* CMo2NTi2 [Imm2, no. 44]: DFT (PBEsol) lowest zone-center optical phonon frequency (negative if imaginary) 140.1 cm^-1
* Al3NP2 [Imm2, no. 44]: SevenNet-0+D3(BJ) (machine-learned potential) polycrystalline shear modulus in the Voigt-Reuss-Hill approximation 33.85 GPa, Hill Young's modulus E_H 90.93 GPa, Poisson's ratio (Voigt–Reuss–Hill average) 0.343, Vickers hardness H_V from an empirical formula 5.111 GPa, polycrystalline longitudinal sound velocity 7.310 km/s, polycrystalline transverse sound velocity 3.572 km/s
* CuNi2Y3 [P4/mmm, no. 123]: r2SCAN meta-GGA E_form -0.3 eV per atom
* MgGe2I6 [C2/m]: vdW-DF-C09 volume 34 Å3/atom
* AsGa4N3 [Pmm2, no. 25]: optB88-vdW E_form -0.3 eV per atom
* ordered TiNbSe0.5S0.5 [Imma, no. 74], +1.12% shear strain between [010] and [001]: rVV10 (remark: without LO-TO splitting) highest optical phonon frequency at Γ 312 cm^-1
* MgMnAu3Sn [R3m]: r2SCAN meta-GGA (remark: not the ground state) magnetic moment per atom 0.7 μ_B/atom
* ordered ZrS0.75Se0.25Te [P3m1, no. 156]: r²SCAN+rVV10 C33 32.33 GPa, C44 7.23 GPa, Poisson's ratio (Voigt–Reuss–Hill average) 0.257